Computed values

formula  system  method  remark  result
adsorbate-free Ru(0001)  surface Ru atom (bonded to 9 Ru, and to Cl of the adsorbate; level with the adsorbate-free surface's top heavy atom; one of 3 alike) beside adsorbed atomic Cl, adsorption density 0.99 nm⁻²  r2SCAN ΔSCF on r2SCAN+rVV10 geometries  -  core-level Ru 3d5/2 binding energy (from the Fermi level, calibrated to one measured line) 279.73 eV; core-level Ru 3d5/2 binding-energy shift (relative to the substrate's own line) -0.27 eV; initial-state part of the Ru 3d5/2 shift (relative to the substrate's own line) -0.20 eV; final-state (screening) part of the Ru 3d5/2 shift (relative to the substrate's own line) -0.07 eV
clean RuAl(110) surface  surface Ru atom (bonded to 6 Al and 4 Ru, and to C and Al of the adsorbate; 0.2 Å above the adsorbate-free surface's top heavy atom) beside intact adsorbed AlMe2Cl, adsorption density 1.00 nm⁻²  PBEsol ΔSCF on r2SCAN+rVV10 geometries  its lab check passed, but had no case like this; its calibration, in a metal, may not carry over; at best metastable, as a reacted form is lower  core-level Ru 3d5/2 binding energy (from the Fermi level, calibrated to one measured line) 278.91 eV